Computed values

Li₂BaSiO₄ [I4̄2m, tetragonal] (+2% biaxial strain in the (100) plane) was studied in r2SCAN+rVV10 (remark: doubtful), where its hole effective mass (harmonic mean over directions) equals 1.273 m0.
Sn₂Ge₂SSe₃ [Cmmm, orthorhombic] was studied in PET-OMat-S (machine-learned potential), where its heat of formation equals -0.29 eV/atom.
Ti₃WC₂N₂ [R3̄m, rhombohedral] was studied in DFT-PBEsol, where its heat of formation equals -1.23 eV/atom.
Within HSE06+D3, WMo2Se4Te2 [P3m1] is found to have a unit-cell parameter a of 3.334 Å, a c lattice constant of 20.78 Å, a volumetric mass density of 7.860 g/cm^3, a mean distance to the closest neighbouring atom of 2.574 Å, a d_min(Te–first shell) of 2.671 Å and a distance from tellurium to the furthest atom in its first coordination sphere of 2.671 Å.
Within DFT-PBEsol, TeSe3O [P1] is found to have a hole effective mass (harmonic mean over directions) of 0.741 m0.
CdHgZn₆Te₈ [Cm, monoclinic] (+3% uniaxial strain along [010]) was studied in DFT-PBEsol, where its hole effective mass (harmonic mean over directions) equals 0.186 m0, its strain energy per atom equals 4.139 meV per atom and its applied uniaxial stress (σ > 0 for tension) equals 1.527 GPa.
Within PET-MAD-S 1.6 (machine-learned potential), ZrSi₇C₃Ge₅ [R3m, rhombohedral] is found to have a heat of formation of 0.21 eV/atom.
Within DFT (r2SCAN), Cu₂GaAlSe₄ [Aem2, orthorhombic] (+1.2% biaxial strain in the (001) plane) is found to have a distance from gallium to the furthest atom in its first coordination sphere of 2.508 Å and a strain along the (001) plane normal of -1.451 %.
In₂Hf₂O₇ [C2/m, monoclinic] was studied in DFT-PBEsol, where its heat of formation equals -2.59 eV/atom.
Within vdW-DF-C09, Bi₂GeN₂O₂ [P3̄m1, trigonal] is found to have an atomic volume of 17.6 Å³/atom.
Within WC, TiPt6Ge6 [P6/mmm] (remark: doubtful: the average over energy may be far from the value at the Fermi level itself, and can even change the other way) is found to have a density of states within about 0.4 eV of the Fermi energy of 0.653 states/eV per atom.
CeWO₄ [C2/c, monoclinic] was studied in HISS, where its net magnetic moment μ equals 0.33 μ_B/atom.